DFT results

Within r2SCAN ΔSCF on r2SCAN+rVV10 geometries, an As atom (bonded to 3 Pd of the surface) of reacted AsH3 (split into As (on Pd) and 3 × H (on Pd)) on bare Pd(111) (coverage 0.95 per nm²) (remark: its lab check passed, but had no case like this; its calibration, in a metal, may not carry over; other products may be lower) is found to have an As 3d5/2 core-level binding energy (CLBE, Fermi-level reference, aligned to one measured peak) of 40.73 eV.
A surface As atom (bonded to 3 Ga, and to Mo of the adsorbate; 0.2 Å below the adsorbate-free surface's top heavy atom) beside intact adsorbed MoF6 on bare GaAs(110) (coverage 0.74 per nm²) was studied in HSE06 ΔSCF on r2SCAN+rVV10 geometries (remark: its lab check passed, but had no case like this; its calibration, in a metal, may not carry over), where its BE(As 3d5/2) relative to E_vac of the surface prior to adsorption (single-line experimental calibration) equals 46.09 eV.